tetragonal Cu2FeO4 (I4_1/amd); r2SCAN+U; plasma frequency: 1.97 eV; rms band velocity at the Fermi level: 2.11 ×10⁵ m/s; ρ0 × λ: 29.2 ×10⁻¹⁶ Ω m²; lowest plasma frequency ωp: 0.40 eV; Drude plasma energy (maximum over directions): 2.40 eV; ρ0λ along the best axis: 19.7 ×10⁻¹⁶ Ω m²